First-principles data

## O vacancy near the interface of SiO2 with the polar basal-plane faces of 4H-SiC, model 3, amorphous SiO2 on 4H-SiC(000-1) (C face), interface no. 2, 5.2 Å from the interface into the SiO2, site with 2 Si nearest neighbours
r2SCAN meta-GGA results
remark: one site in one model; a metastable level in HSE06; not converged with the cell's size; the same calculation in HSE06 missed its lab check
Et − Ev (+2/+1), 4H-SiC: 0.61 eV

## Si vacancy near the Al2O3/4H-SiC(0001) interface, 4.0 Å deep in 4H-SiC from interface 2, Al2O3 on the (000-1) C face, 4-fold C-coordinated site
TASK results
remark: one site in one model; a metastable level in HSE06; the defect moves or rebonds away from this site; includes a wider rearrangement of the stack; involves a charge that breaks a bond of the interface's own; the same calculation in HSE06 missed its lab check
Et − Ev (+1/0), 4H-SiC: 1.06 eV